DFT results

Q: What does r2SCAN give for orthorhombic potassium trifluoroberyllate (KBeF₃) in P2₁2₁2₁?
A: The electron mass (along c) is 0.60 m_e, the electron mass (along b) is 0.63 m_e and the electron mass (along a) is 0.64 m_e.